{"compound": "cubic Mg₃P₂", "space_group": "No. 206", "method": "r²SCAN", "mean linear expansion coefficient α at 1000 K [ppm/°C]": 11.0, "mean linear expansion coefficient α at 1300 K [ppm/°C]": 11.0}
{"compound": "trigonal Hf₂(CN₂)N₂", "space_group": "No. 164", "method": "r²SCAN", "mean linear expansion coefficient α at 100 K [ppm/°C]": 4.1, "mean linear expansion coefficient α at 200 K [ppm/°C]": 6.2, "mean linear expansion coefficient α at 300 K [ppm/°C]": 7.1, "mean linear expansion coefficient α at 400 K [ppm/°C]": 7.7, "mean linear expansion coefficient α at 500 K [ppm/°C]": 8.0, "mean linear expansion coefficient α at 700 K [ppm/°C]": 8.3}
{"compound": "tetragonal Zn₂TeSe", "space_group": "No. 122", "method": "r²SCAN+rVV10", "mean linear expansion coefficient α at 100 K [ppm/°C]": 4.1, "mean linear expansion coefficient α at 200 K [ppm/°C]": 6.9, "mean linear expansion coefficient α at 300 K [ppm/°C]": 7.6, "mean linear expansion coefficient α at 400 K [ppm/°C]": 7.9, "mean linear expansion coefficient α at 500 K [ppm/°C]": 8.0, "mean linear expansion coefficient α at 700 K [ppm/°C]": 8.2}
{"compound": "hexagonal La₅Sn₃", "space_group": "No. 193", "method": "r²SCAN", "mean linear expansion coefficient α at 100 K [ppm/°C]": 8.6, "mean linear expansion coefficient α at 200 K [ppm/°C]": 9.6, "mean linear expansion coefficient α at 300 K [ppm/°C]": 9.8, "mean linear expansion coefficient α at 400 K [ppm/°C]": 9.9, "mean linear expansion coefficient α at 500 K [ppm/°C]": 9.9, "mean linear expansion coefficient α at 700 K [ppm/°C]": 9.9}
{"compound": "Cr₂AlC MAX phase", "space_group": "No. 194", "method": "r²SCAN", "mean linear expansion coefficient α at 100 K [ppm/°C]": 3.3, "mean linear expansion coefficient α at 200 K [ppm/°C]": 7.4, "mean linear expansion coefficient α at 300 K [ppm/°C]": 9.4, "mean linear expansion coefficient α at 400 K [ppm/°C]": 10.3, "mean linear expansion coefficient α at 500 K [ppm/°C]": 10.9, "mean linear expansion coefficient α at 700 K [ppm/°C]": 11.4, "experimental value": "linear thermal expansion coefficient = 13 10⁻⁶/K (211 MAX phase, polycrystal, dilatometry)"}
{"compound": "hexagonal diamond Si", "method": "r²SCAN", "mean linear expansion coefficient α at 1000 K [ppm/°C]": 4.2, "mean linear expansion coefficient α at 1300 K [ppm/°C]": 4.2}
{"compound": "tetragonal Pt₂Si", "method": "r²SCAN", "mean linear expansion coefficient α at 100 K [ppm/°C]": 5.2, "mean linear expansion coefficient α at 200 K [ppm/°C]": 7.4, "mean linear expansion coefficient α at 300 K [ppm/°C]": 8.2, "mean linear expansion coefficient α at 400 K [ppm/°C]": 8.5, "mean linear expansion coefficient α at 500 K [ppm/°C]": 8.7, "mean linear expansion coefficient α at 700 K [ppm/°C]": 8.8}
{"compound": "Ag3Mg2SbO6", "space_group": "P3112", "method": "r²SCAN", "mean linear expansion coefficient α at 200 K [ppm/°C]": 6.8, "mean linear expansion coefficient α at 300 K [ppm/°C]": 8.6, "mean linear expansion coefficient α at 400 K [ppm/°C]": 9.6, "mean linear expansion coefficient α at 500 K [ppm/°C]": 10.1, "mean linear expansion coefficient α at 700 K [ppm/°C]": 10.6, "mean linear expansion coefficient α at 1000 K [ppm/°C]": 10.9}
{"compound": "monoclinic Y₂(CN₂)₃", "space_group": "No. 12", "method": "r²SCAN", "mean linear expansion coefficient α at 100 K [ppm/°C]": 3.6, "mean linear expansion coefficient α at 200 K [ppm/°C]": 7.1, "mean linear expansion coefficient α at 300 K [ppm/°C]": 8.4, "mean linear expansion coefficient α at 400 K [ppm/°C]": 8.9, "mean linear expansion coefficient α at 500 K [ppm/°C]": 9.2, "mean linear expansion coefficient α at 700 K [ppm/°C]": 9.5}
{"compound": "alpha-MoO3", "space_group": "Pnma", "method": "r²SCAN+rVV10", "mean linear expansion coefficient α at 100 K [ppm/°C]": 10.8, "mean linear expansion coefficient α at 200 K [ppm/°C]": 14.7, "mean linear expansion coefficient α at 300 K [ppm/°C]": 15.9, "mean linear expansion coefficient α at 400 K [ppm/°C]": 16.4}
{"compound": "tetragonal BaAl₄Sb₂O₁₂", "space_group": "No. 87", "method": "r²SCAN", "mean linear expansion coefficient α at 100 K [ppm/°C]": 2.0, "mean linear expansion coefficient α at 200 K [ppm/°C]": 4.3, "mean linear expansion coefficient α at 300 K [ppm/°C]": 5.9, "mean linear expansion coefficient α at 400 K [ppm/°C]": 6.8, "mean linear expansion coefficient α at 500 K [ppm/°C]": 7.4, "mean linear expansion coefficient α at 700 K [ppm/°C]": 7.9}
{"compound": "SrPdSn3", "space_group": "I4mm", "method": "r²SCAN", "mean linear expansion coefficient α at 1000 K [ppm/°C]": 15.3}
{"compound": "cubic In₃GaO₆", "space_group": "No. 206", "method": "r²SCAN", "mean linear expansion coefficient α at 1000 K [ppm/°C]": 9.3, "mean linear expansion coefficient α at 1300 K [ppm/°C]": 9.4}
{"compound": "monoclinic LaYO₃", "space_group": "No. 11", "method": "r²SCAN", "mean linear expansion coefficient α at 1000 K [ppm/°C]": 9.9, "mean linear expansion coefficient α at 1300 K [ppm/°C]": 10.0}
{"compound": "Fe2VSi", "space_group": "Fm-3m", "method": "r²SCAN", "mean linear expansion coefficient α at 100 K [ppm/°C]": 3.4, "mean linear expansion coefficient α at 200 K [ppm/°C]": 7.2, "mean linear expansion coefficient α at 300 K [ppm/°C]": 8.5, "mean linear expansion coefficient α at 400 K [ppm/°C]": 9.0, "mean linear expansion coefficient α at 500 K [ppm/°C]": 9.3, "mean linear expansion coefficient α at 700 K [ppm/°C]": 9.5}
{"compound": "orthorhombic ZrMnP", "space_group": "No. 62", "method": "r²SCAN", "mean linear expansion coefficient α at 1000 K [ppm/°C]": 12.9, "mean linear expansion coefficient α at 1300 K [ppm/°C]": 13.3}